DFT results

Within r2SCAN+rVV10, ordered CdS₀.₅Se₀.₅ (100) in Pmmn (9.7 Å film) (remark: doubtful: it includes the strain energy of another functional's geometry) is found to have a surface energy per unit area of 0.88 J/m^2.
Within HSEsol, the (010) surface of SrScCuTe3 in P21/m (4.2 Å film) (remark: doubtful: it includes the strain energy of another functional's geometry) is found to have a surface energy per unit area of 0.42 J/m^2.
Within LDA, TiAu₉ in C2/m (remark: doubtful: it includes the strain energy of another functional's geometry) is found to have a ΔHf of -0.13 eV/atom.
Ba₂P₇Br in P2₁/m was studied in HSE06, where its theoretical maximum gap around the Fermi energy equals 2.371 eV and its theoretical energy separation between the highest filled and lowest empty states equals 2.371 eV.
Within HSE06, the (11-20) surface of Ga3Al2P4Sb in R3m (7.9 Å film) is found to have a surface energy per unit area of 0.70 J/m^2.
A neutral missing hydrogen atom (site 2 of 2) in Na₅H₄F in R3̄m (40-atom cell) was studied in DD-r2SCANH, where its theoretical maximum gap around the Fermi energy equals 2.990 eV, its theoretical energy separation between the highest filled and lowest empty states equals 2.677 eV, its total magnetization of the cell equals 1 μ_B and its maximum local spin moment equals 0.017 μ_B.
A neutral missing phosphorus atom (site 1 of 4) in Ga₄Al₃P₄As₃ in Imm2 (28-atom cell, from the pure elements) was studied in PET-MAD-S 1.6 (machine-learned potential), where its energy of formation equals 4.23 eV.
The (100) surface of Ga5N2P2As in Imm2 (7.3 Å film) was studied in PET-MAD-S 1.6+D3(BJ) (machine-learned potential), where its surface energy per unit area equals 1.02 J/m^2.
YPdSn in P31m was studied in PBEsol, where its electronic density of states near the Fermi level (within about 0.4 eV) equals 0.402 states/eV per atom.
Within BEEF-vdW, the (110) surface of TiMn2Sb in Fm-3m (8.5 Å film) (remark: doubtful) is found to have a net magnetic moment μ of 0.55 μB per atom.
Within PBEsol, Pt substituting for Pd in TiPdTe4 in P-3m1 (1 in 4) is found to have an electronic density of states near the Fermi level (within about 0.4 eV) of 0.595 states/eV per atom.
An antimony substitutional on selenium (site 1 of 6) in NbMo₃Se₆Te₂ in P1 (1 in 12) was studied in rVV10 (remark: doubtful: it relaxed to a cell whose proportions differ from the given one's by over 8%), where its substitutional energy equals 1.58 eV.
Y₂ZrIr₃ in P6₃/mmc was studied in HSEsol, where its electronic density of states near the Fermi level (within about 0.4 eV) equals 0.460 states/eV per atom.
A palladium substitutional on cobalt (next to 4 Co, 2 Ir and 6 Ni) in IrCo₆Ni₅ in Cmmm (1 in 18) was studied in SCAN+rVV10 (remark: doubtful: it includes the strain energy of another functional's geometry), where its substitutional energy equals 0.31 eV.
CaRhF₆ in R3̄ was studied in r2SCAN, where its maximum local spin moment equals 0.646 μ_B.
Within r2SCAN, MnPt3Cu in Cmcm (remark: not the ground state) is found to have a mean atomic volume of 14.3 Å^3/atom.